{"formula": "Si interstitial defect near the interface between SiO2 and the underlying Si3N4", "case": "site 2.4 Å deep on the a-Si3N4 side of interface 1, coordination 2 N + 1 O + 1 Si for q = +2, 2 N + 1 Si for q = -2", "xc": "HSE06", "remark": "one site in one model; a metastable level; includes a wider rearrangement of the stack; the defect moves or rebonds away from this site; its depth differs with its charge; this method missed its lab check", "vertical trap level ET − EV(a-Si3N4) for charge -1 → -2 [eV]": 4.12, "reorganisation energy released in charge state -2 after vertical charge transition from -1 [eV]": 0.84, "vertical trap level ET − EV(a-Si3N4) for charge -2 → -1 [eV]": 2.41, "reorganisation energy released in charge state -1 after vertical charge transition from -2 [eV]": 0.87, "configuration-coordinate difference ΔQ between the -1 and -2 charge states [amu^½ Å]": 2.3}